{"compound": "ordered Sn0.5Ge0.5Te", "space_group": "Pm, no. 6", "system": "Ge_i defect", "method": "the study of a defect (r2SCAN+rVV10, against HSE06's band edges)", "defect's formation energy in mid-gap, under the growth that favours it [eV]": 1.80, "interstitial's formation energy in mid-gap, from its element [eV]": 1.80}
{"compound": "lithium tantalum niobium oxide (Li8TaNb7O24)", "space_group": "R3, no. 146", "system": "In_Ta defect", "method": "the study of a defect (r2SCAN, against HSE06's band edges, with one trapped carrier's self-interaction removed)", "defect's formation energy in mid-gap, under the growth that favours it [eV]": 1.32}
{"compound": "magnesium cadmium zinc selenide (MgCdZn2Se4)", "space_group": "I-42m, no. 121", "system": "Cu_i defect", "method": "the study of a defect (r2SCAN+rVV10, against HSE06's band edges)", "defect's formation energy in mid-gap, under the growth that favours it [eV]": 0.97, "interstitial's formation energy in mid-gap, from its element [eV]": 0.97}
{"compound": "monoclinic BiScO3", "system": "Li_i defect", "method": "the study of a defect (r2SCAN, against HSE06's band edges, with one trapped carrier's self-interaction removed)", "defect's formation energy in mid-gap, under the growth that favours it [eV]": 0.93, "interstitial's formation energy in mid-gap, from its element [eV]": -1.34}
{"compound": "bismuth tantalum oxide (BiTa7O19)", "space_group": "P-6c2, no. 188", "system": "B_i defect", "method": "the study of a defect (r2SCAN, against HSE06's band edges, with one trapped carrier's self-interaction removed)", "defect's formation energy in mid-gap, under the growth that favours it [eV]": -0.03, "interstitial's formation energy in mid-gap, from its element [eV]": -2.79}
{"compound": "gallium bismuth phosphide (Ga2BiP)", "space_group": "I-42d, no. 122", "system": "In_i defect", "method": "the study of a defect (r2SCAN+rVV10, against HSE06's band edges)", "defect's formation energy in mid-gap, under the growth that favours it [eV]": 2.79, "interstitial's formation energy in mid-gap, from its element [eV]": 2.71}
{"compound": "As1 Mg2 N3", "space_group": "Cmc2_1, no. 36", "system": "Cu_i defect", "method": "the study of a defect (r2SCAN, against HSE06's band edges)", "defect's formation energy in mid-gap, under the growth that favours it [eV]": 3.35, "interstitial's formation energy in mid-gap, from its element [eV]": 3.35}
{"compound": "iron aluminum silicide (Fe3Al2Si3)", "space_group": "P-1, no. 2", "system": "Pd_i defect", "method": "the study of a defect (r2SCAN, against HSE06's band edges)", "defect's formation energy in mid-gap, under the growth that favours it [eV]": 3.52, "interstitial's formation energy in mid-gap, from its element [eV]": 1.90}
{"compound": "wurtzite AlN", "space_group": "P63mc", "system": "V on Al's site", "method": "the study of a defect (r2SCAN, against HSE06's band edges)", "defect's formation energy in mid-gap, under the growth that favours it [eV]": 1.65}
{"compound": "BeZnSi2As4", "space_group": "I-4", "system": "Sb on Si's site", "method": "the study of a defect (r2SCAN, against HSE06's band edges)", "defect's formation energy in mid-gap, under the growth that favours it [eV]": 0.94, "defect's formation energy in mid-gap on its cheapest site, under the growth that favours it [eV]": 0.94}
{"compound": "yttrium aluminum oxide (Y3AlO6)", "space_group": "Cmc2_1, no. 36", "system": "Se_i defect", "method": "the study of a defect (r2SCAN, against HSE06's band edges)", "defect's formation energy in mid-gap, under the growth that favours it [eV]": 4.64, "interstitial's formation energy in mid-gap, from its element [eV]": 4.64}
{"compound": "zinc-blende InP", "space_group": "F-43m", "system": "Pd on In's site", "method": "the study of a defect (r2SCAN+rVV10, against HSE06's band edges)", "defect's formation energy in mid-gap, under the growth that favours it [eV]": 2.53}
{"compound": "Cu2 S2 Se2 Sn1 Zn1", "space_group": "Fmm2, no. 42", "system": "Fe_i defect", "method": "the study of a defect (r2SCAN, against HSE06's band edges)", "defect's formation energy in mid-gap, under the growth that favours it [eV]": 2.30, "interstitial's formation energy in mid-gap, from its element [eV]": 1.73}
{"compound": "lanthanum yttrium oxide (La3YO6)", "space_group": "R-3, no. 148", "system": "H_i defect", "method": "the study of a defect (r2SCAN, against HSE06's band edges)", "defect's formation energy in mid-gap, under the growth that favours it [eV]": 0.78}
{"compound": "B9 Mg1 N1", "space_group": "R-3m, no. 166", "system": "Mn_i defect", "method": "the study of a defect (r2SCAN, against HSE06's band edges)", "defect's formation energy in mid-gap, under the growth that favours it [eV]": 4.47, "interstitial's formation energy in mid-gap, from its element [eV]": 3.77}
{"compound": "ordered Cd0.5Zn0.5Te", "space_group": "I-42d, no. 122", "system": "Sb_Te defect", "method": "the study of a defect (r2SCAN+rVV10, against HSE06's band edges, with one trapped carrier's self-interaction removed)", "defect's formation energy in mid-gap, under the growth that favours it [eV]": 0.44}